DFT results

At the r2SCAN-D4/SMD//B3LYP-D4 level, the aqueous cleavage of the Si-N bond of Si(NH2)3-NH2 (a cluster model of silicon nitride) by F⁻ (1 further explicit water, etchant at 1 mol/L, associative path) (remark: this method missed its lab check; with so few waters the separated reactants lie too high, so the etchant seems too reactive) shows a Gibbs energy of the product complex relative to the separated reactants (25 °C) of -22.2 kJ/mol.

According to HSE06 on r2SCAN geometries, an O atom (bonded to 3 In and 1 Ga at 2.09 to 2.26 Å) in amorphous oxide of In and Ga in the atomic ratio 1:1 (quenched structure 6, no defects) (remark: such values missed their lab check; a learned potential made the glass; the sign means little, as η is near 1) has a quadrupole coupling C_Q of ¹⁷O of 2.20 MHz.